Computed values

Task: estimate the rev-vdW-DF2 result for Ru(CH₃NC(CH₃)NCH₂)(ads) on Ru(10-15) (remark: this method missed its lab check).
Answer: ΔEf [Ru(s), CH₄(g), NH₃(g), H₂(g) reference] 2.86 eV

Q: What does HISS give for interstitial chlorine in amorphous InGaZnO₄ quenched at 270 K/ps (at a site where it rests at charge -1 as a chloride ion, with Cl bonded to Zn at 2.39 Å, In at 2.53 Å, Ga at 2.57 Å, Fermi level at the conduction band minimum, against ½Cl2) (remark: a learned potential made the glass; not checked against measurements; one site in one model; includes a lasting rearrangement of the glass)?
A: The E_form, charge state -1 is -1.79 eV.

Task: estimate the rev-vdW-DF2 result for MoF₂* on Mo(110) (remark: this method missed its lab check).
Answer: formation energy, ΔE_form, using solid Mo, HF gas and H₂ gas as references -1.92 eV